{"formula": "amorphous In-Zn mixed oxide with a molar In-to-Zn ratio of 1:2", "case": "Zn atom (bonded to 4 O; 3.77 Å from the defect) at an O vacancy holding two H (charge +2; as one H on metal and a hydroxyl; the missing O was bonded to 2 In and 2 Zn; nearest metals In at 2.1 Å, Zn at 2.1 Å, Zn at 2.4 Å, In at 2.8 Å and Zn at 3.0 Å)", "xc": "r²SCAN", "remark": "not checked against measurements; a learned potential made the glass; without the cell's charged background, about 0.2 eV higher per unit of positive charge; with the core hole its sign may differ", "initial-state Zn 1s binding energy relative to the average for zinc in the defect-free film [eV]": -0.01, "initial-state zinc 1s core-electron binding energy minus that of the same atom without the defect [eV]": 0.19}
{"formula": "bixbyite In₂O₃", "sg": "No. 206", "case": "technetium on the indium site, charge +2, spin 1, on the In site with 6 O at a mean 2.19 Å, about C2 symmetry, nucleus: Tc with 6 O at 1.90 to 2.13 Å, part of the defect and with the most spin", "xc": "r2SCAN on HSE06 geometries", "remark": "not checked against measurements", "⁹⁹Tc nuclear quadrupole coupling constant (NQCC), eQV_zz/h [MHz]": 37.5}
{"formula": "cubic Y2O3", "sg": "Ia-3", "case": "Sb on Y's site, on the Y site with 6 O neighbours at a mean 2.28 Å, net spin 1 μB at charge -1 and 0 μB at charge -2", "xc": "DD-r2SCAN + one-dimensional multiphonon theory with HSE06 coupling", "remark": "one charge is never the lowest (negative U); such values missed their lab check badly, and real capture can be far faster", "direct multiphonon electron capture cross-section at room temperature, charge state -1 [cm²]": 2e-18}
{"formula": "W(110) clean surface", "case": "reaction TiCl3* → TiCl2* + Cl* (further dissociation; following TiCl4 → TiCl3* + Cl*; the grafted Ti is bonded to four W of the surface), slab model with a 1.13 nm² lateral cell", "xc": "rev-vdW-DF2//r2SCAN+rVV10", "remark": "not checked against measurements; no saddle was found; the starting surface has a lower form", "overall activation energy, largest rise from any state to a later one [eV]": 0.08}
{"formula": "gaseous ZrCpH2", "case": "name: (cyclopentadienyl)dihydridozirconium", "xc": "binary-encounter-Bethe (BEB) theory on G0W0 levels//ωB97X-D3(BJ)", "remark": "not checked against measurements", "maximum of the total ionization cross section σ_ion(E) for electron collisions [Å²]": 18.5, "electron energy at the ionization cross section maximum [eV]": 66}
{"formula": "LaCl₃(101̄0)", "case": "reaction La* + 3 Cl* + 3 CH3COOH(g) → La vacancy + La(CH3COO)3(g) + 3 HCl(g) at a top La atom (originally bonded to 8 Cl), periodic surface cell, 1.96 nm² in area", "xc": "r2SCAN+rVV10", "remark": "this method missed its lab check on which materials etch", "ΔE_overall per atom removed [eV]": 4.50}
{"formula": "polar orthorhombic (Pca21) Hf₀.₅Zr₀.₅O₂", "case": "(101)-oriented film at +1% biaxial strain, single Hf₁₆Zr₁₆O₆₄ special quasirandom structure, lowest unconstrained polarization-switching path found for 32 formula units", "xc": "HSE06 on r2SCAN+rVV10 geometries", "remark": "not checked against measurements; its saddle is one of uniform reversal", "activation barrier for ferroelectric switching [meV per formula unit]": 54.5}
{"formula": "a-InGaZnO (In:Ga:Zn = 3:1:1)", "case": "Zn atom (bonded to 3 O; to 4 O without the defect; 1.44 Å from the defect) at an O vacancy (charge 0; the missing O was bonded to 2 In and 2 Zn; nearest metals Zn at 1.4 Å, Zn at 1.5 Å, In at 2.4 Å, In at 2.6 Å and Zn at 3.6 Å)", "xc": "r²SCAN", "remark": "such values missed their lab check; a learned potential made the glass; the sign means little, as η is near 1", "⁶⁷Zn quadrupole coupling C_Q (eQV_zz/h) [MHz]": -17.8, "asymmetry ηQ of the quadrupole coupling tensor": 0.98}